Compound	Case	Method	Remark	Adsorption energy penalty vs. the clean surface (positive = weaker binding) [eV]
H₂O on Mo(321) in the presence of preadsorbed acac (1.8 ligands/nm²)	1.67 nm² cell, acac: acetylacetonate	RPBE//rev-vdW-DF2	the same calculation in rev-vdW-DF2 missed its lab check on clean surfaces; the layer has a lower arrangement that the search missed; the clean surface's cell may differ in width	0.52
RhH(CO)₄ adsorbed on Rh(111) already carrying 7.9 CO adsorbates per square nanometre	supercell area of 1.01 nm²	rev-vdW-DF2	this method missed its lab check on clean surfaces; a bond is so stretched that an adsorbate may be little more than its pieces; a ligand is bound by another atom than usual; a pose with a barely broken bond is lower; an adsorbed state may be short-lived; it may split as it lands	1.16
atomic Al adsorbed on Ru(0001) precovered with 13.2 Al per nm²	1.59 nm² cell	rev-vdW-DF2	this method missed its lab check on clean surfaces; the surface itself rearranges; the search may have missed a lower arrangement of the layer; the clean surface's cell may differ in width	0.18
IrCl(CO)₃ adsorbed on Ir(111) already carrying 5.8 CH₃ adsorbates per square nanometre	supercell area of 1.03 nm²	rev-vdW-DF2	this method missed its lab check on clean surfaces; an adsorbed state may be short-lived; it may split as it lands	1.04
MoO2Br2 adsorbed on Si-terminated Mo3Si(110) precovered with 7.4 Cl per nm²	1.35 nm² cell	rev-vdW-DF2	this method missed its lab check on clean surfaces; the layer rearranges into a higher form than its reference, and a lower one may exist; it may split as it lands; it binds differently on the clean surface	2.09
Al(C2H5)3 adsorbed on Al-terminated RuAl(100) precovered with 5.6 Cl per nm²	1.07 nm² cell	r2SCAN+rVV10//rev-vdW-DF2	the same calculation in rev-vdW-DF2 missed its lab check on clean surfaces; the search may have missed a lower arrangement of the layer; it binds differently on the clean surface	-0.08